DFT results

formula	space group	case	theory	result
Cu	-	(001) slab, approximately 7 Å thick, with Sn on the outermost Cu sites	DFT (PBEsol)	avg. NN distance r_NN 2.530 Å; height difference Δz between the highest and lowest atoms 6.381 Å; shortest interatomic distance between a substituted site and the remainder of the film 2.906 Å
hexagonal Li₅Mg intermetallic	#187	(112̄0) surface, t_film = 4.6 Å	DFT (PBEsol)	avg. NN distance r_NN 2.964 Å; geometric slab thickness excluding atomic radii 3.242 Å; minimum interatomic distance 2.954 Å
(001) B20 NiSi surface	-	t_film = 6.8 Å	DFT (PBE)	avg. NN distance r_NN 2.323 Å; geometric slab thickness excluding atomic radii 5.356 Å; minimum interatomic distance 2.292 Å
monoclinic AlPb intermetallic	#12	(100) surface, t_film = 15.8 Å	DFT (PBEsol)	avg. NN distance r_NN 2.967 Å; geometric slab thickness excluding atomic radii 13.57 Å; minimum interatomic distance 2.777 Å
monoclinic sodium nickel selenide (NaNiSe₂)	#15	(001) surface, t_film = 7.3 Å	DFT (PBEsol)	avg. NN distance r_NN 2.399 Å; geometric slab thickness excluding atomic radii 6.092 Å; minimum interatomic distance 2.192 Å
(010) monoclinic ordered NiGe₀.₅Si₀.₅ surface	#11	t_film = 8.4 Å	DFT-LDA	avg. NN distance r_NN 2.245 Å; geometric slab thickness excluding atomic radii 6.934 Å; minimum interatomic distance 2.210 Å
PdZn	R-3m	(11-20) surface, 4.2 Å film	DFT-LDA	avg. NN distance r_NN 2.540 Å; geometric slab thickness excluding atomic radii 2.789 Å; minimum interatomic distance 2.529 Å
(001) rutile HfO₂ surface	-	t_film = 8.0 Å	DFT (r2SCAN)	avg. NN distance r_NN 1.989 Å; geometric slab thickness excluding atomic radii 6.363 Å; minimum interatomic distance 1.938 Å
(112̄0) rhombohedral Pb₃Sn₂S₄Se surface	#160	t_film = 4.2 Å	DFT (PBE)	avg. NN distance r_NN 2.689 Å; geometric slab thickness excluding atomic radii 2.157 Å; minimum interatomic distance 2.621 Å
In2NP	Pmn21	(100) surface, 7.6 Å film	DFT (PBEsol)	avg. NN distance r_NN 2.214 Å; geometric slab thickness excluding atomic radii 6.725 Å; minimum interatomic distance 2.076 Å
HfTiSi2	Pmc21	(010) surface, 10.3 Å film	DFT (PBE)	avg. NN distance r_NN 2.517 Å; geometric slab thickness excluding atomic radii 9.336 Å; minimum interatomic distance 2.389 Å
rhombohedral AgAl intermetallic	#166	(112̄0) surface, t_film = 8.8 Å	DFT (PBEsol)	avg. NN distance r_NN 2.716 Å; geometric slab thickness excluding atomic radii 7.203 Å; minimum interatomic distance 2.683 Å
(100) monoclinic Sc₂O₃ surface	-	t_film = 4.3 Å	DFT (PBEsol)	avg. NN distance r_NN 2.020 Å; geometric slab thickness excluding atomic radii 3.482 Å; minimum interatomic distance 1.982 Å
orthorhombic manganese zinc telluride (MnZnTe₂)	#58	(001) surface, t_film = 6.3 Å	DFT-LDA	avg. NN distance r_NN 2.574 Å; geometric slab thickness excluding atomic radii 4.418 Å; minimum interatomic distance 2.496 Å
orthorhombic indium selenide (InSe)	#58	(010) surface, t_film = 11.1 Å	DFT (PBE)	avg. NN distance r_NN 2.714 Å; geometric slab thickness excluding atomic radii 8.145 Å; minimum interatomic distance 2.710 Å
(010) monoclinic SnGe₄Se₂Te₃ surface	#8	t_film = 8.2 Å	DFT (PBEsol)	avg. NN distance r_NN 2.696 Å; geometric slab thickness excluding atomic radii 6.680 Å; minimum interatomic distance 2.566 Å
cuprostibite (Cu₂Sb)	-	(001) surface, t_film = 18.5 Å	DFT (PBE)	avg. NN distance r_NN 2.614 Å; geometric slab thickness excluding atomic radii 16.25 Å; minimum interatomic distance 2.532 Å
zabuyelite (Li₂CO₃)	-	(001) surface, t_film = 11.5 Å	DFT (PBE)	avg. NN distance r_NN 1.497 Å; geometric slab thickness excluding atomic radii 9.112 Å; minimum interatomic distance 1.287 Å
NiCu	P-6m2	(11-20) surface, 4.9 Å film	DFT (PBEsol)	avg. NN distance r_NN 2.381 Å; geometric slab thickness excluding atomic radii 3.632 Å; minimum interatomic distance 2.348 Å
(111) L12 Pd₃Fe surface	-	t_film = 8.8 Å	DFT (PBEsol)	avg. NN distance r_NN 2.604 Å; geometric slab thickness excluding atomic radii 6.641 Å; minimum interatomic distance 2.595 Å
monoclinic ruthenium cobalt silicide (RuCoSi₂)	#4	(100) surface, t_film = 9.1 Å	DFT (PBEsol)	avg. NN distance r_NN 2.298 Å; geometric slab thickness excluding atomic radii 7.933 Å; minimum interatomic distance 2.279 Å
orthorhombic GeS	-	nanosheet, N = 2 layers	rev-vdW-DF2	avg. NN distance r_NN 2.437 Å; height difference Δz between the highest and lowest atoms 7.878 Å; mean interlayer distance 5.257 Å
ZrTa2C3	I4/mmm	(001) surface, 20.3 Å film	DFT (PBEsol)	avg. NN distance r_NN 2.201 Å; geometric slab thickness excluding atomic radii 18.16 Å; minimum interatomic distance 2.088 Å
(100) monoclinic MgSiO₃ surface	#12	t_film = 12.3 Å	DFT (PBEsol)	avg. NN distance r_NN 1.711 Å; geometric slab thickness excluding atomic radii 11.93 Å; minimum interatomic distance 1.600 Å